a-Al$_{2}$O$_{3}$ with a surface OH coverage of 7.2 per nm², reaction O-H* + WF6 → O-WF5* + HF, 1.11 nm² supercell, gas pressure 10 Pa / transition-state theory on HSE06-D3(BJ)//r²SCAN+rVV10 (remark: r2SCAN+rVV10 missed its lab check on sticking probabilities; a higher saddle may lie on the way; one patch of a glass that a learned potential made; other bonds change too; the slab has a lower form) / log10 of the reverse rate constant in s⁻¹ (250 °C) 7.2 / log10 of the reaction probability per collision (250 °C) 0.0